{"compound": "wurtzite AlN doped with 50% Sc on the cation sites", "system": "biaxially strained (-3%) (0001) film, single Al24Sc24N48 SQS, coherent polarization reversal through the layered hexagonal phase", "method": "HSE06 on r2SCAN+rVV10 geometries", "remark": "not checked against measurements", "polarisation switching barrier [meV per formula unit]": 250.3}
{"compound": "polar orthorhombic (Pca21) Hf0.5Zr0.5O2 with Ga on 6.25% of the cation sites and F on 3.12% of the anion sites", "system": "stress-free, one Hf15Zr15Ga2O62F2 SQS, homogeneous ferroelectric reversal, oxygen shifting across the cation planes via the Pbcm phase", "method": "r2SCAN+rVV10", "remark": "not checked against measurements", "polarisation switching barrier [meV per formula unit]": 133.8, "ΔE(reversed − initial), same dopant site occupancy [meV per formula unit]": -0.5, "switched charge density along c divided by two (Ps) [μC cm⁻²]": 70.7}
{"compound": "wurtzite Al0.75Sc0.25N with Y on 8.33% of the cation sites", "system": "(0001) film at +3% biaxial strain, one quasi-random Al32Sc12Y4N48 cell, uniform polarization reversal through the layered hexagonal structure", "method": "HSE06 on r2SCAN+rVV10 geometries", "remark": "not checked against measurements", "polarisation switching barrier [meV per formula unit]": 109.3}
{"compound": "HfO2:Yb (Pca2₁, 6.25% cation-site substitution, 1.56% of O sites vacant for charge balance)", "system": "zero external stress, single Hf30Yb2O63 SQS cell, concerted ferroelectric switching via tetragonal geometry", "method": "DFT-LDA", "remark": "not checked against measurements; the tetragonal structure is distorted", "polarisation switching barrier [meV per formula unit]": 60.4, "ΔE(reversed − initial), same dopant site occupancy [meV per formula unit]": 11.7, "switched charge density along c divided by two (Ps) [μC cm⁻²]": 52.2}